First-principles data

compound & case & method & remark & E_ads − E_ads(clean surface), positive if weaker [eV] \\
\hline
CH3CH2I(ads) on (CH3)3CN-precovered Mo(110) with a (CH3)3CN areal density of 2.9 × 10^14 cm⁻² & simulation cell of 1.75 nm² in the surface plane & RPBE//rev-vdW-DF2 & the same calculation in rev-vdW-DF2 missed its lab check on clean surfaces; the clean surface's cell may differ in width & 0.99 \\
H2 on Ru(0001) at an initial Cp coverage of 2.5 nm⁻² & simulation cell of 1.59 nm² in the surface plane & r2SCAN+rVV10//rev-vdW-DF2 & the same calculation in rev-vdW-DF2 missed its lab check on clean surfaces; an adsorbed state may be short-lived; it may split as it lands; the clean surface's cell may differ in width & 0.10 \\